With DFT (LDA), we obtain for the (0001) surface of CrRu3 (P63/mmc) (d_slab = 4.2 Å) (remark: doubtful: it includes the strain energy of another functional's geometry) a surface energy γ of 2.86 J m⁻².
Calculations on Sr3Al2SnO9 (P-3m1) with MS-B86bl yield an average DOS within approximately ±0.4 eV of the Fermi level of 0.578 states/eV per atom.
Calculations on the (100) surface of Li2TlAsS4 (I-42m) (d_slab = 6.6 Å) with DFT (r2SCAN) yield an ionization energy of 6.27 eV.
With DFT (PBEsol), we obtain for the (11-20) surface of Sc4PtAu2Zn (R-3m) (11.7 Å film) a surface energy γ of 1.32 J m⁻².
Calculations on Y3RhGe3 (P-1) with r²SCAN+rVV10+SOC yield an average DOS within approximately ±0.4 eV of the Fermi level of 0.508 states/eV per atom.
With r²SCAN+rVV10, we obtain for the (10-10) surface of Ti2Co3Ga (P-3m1) (d_slab = 3.5 Å) (remark: doubtful: it includes the strain energy of another functional's geometry) a surface energy γ of 2.83 J m⁻².
Calculations on In substituting for Sn in ordered CaPd2Sn0.5Si1.5 (P-4m2) (site fraction 1/4) with BLYP (remark: doubtful: it includes the strain energy of another functional's geometry) yield a substitution energy E_sub of -0.19 eV.
Calculations on OsRu2Pd4 (C2/m) with DFT (r2SCAN) yield a V/N of 14.3 Å3/atom.
With PBEsol+DMFT, we obtain for alpha-Cr5Al8 (R3m) a largest paramagnetic-state d-shell local moment at long times of 1.008 μ_B and a largest instantaneous d-shell magnetic moment of 2.248 μ_B.
Calculations on Ni substituting for Cu in Rh4CuAl3 (Pmmm) (site fraction 1/4) with DFT (r2SCAN) yield an a-axis lattice constant of 2.969 Å, a unit cell dimension b of 4.184 Å, a unit-cell edge length c of 8.386 Å, an average nearest-neighbor distance at the 14-coordinate dopant site of 2.729 Å and a relative change in volume per atom of -0.209 %.
Calculations on Sc3Al2As3Se3 (Pmm2) with DFT (PBEsol) yield a formation energy per atom of -0.85 eV atom⁻¹.
Calculations on ordered Sc0.375In0.25Al0.375N (R3m) with DFT (PBEsol) yield a formation energy per atom of -1.13 eV atom⁻¹.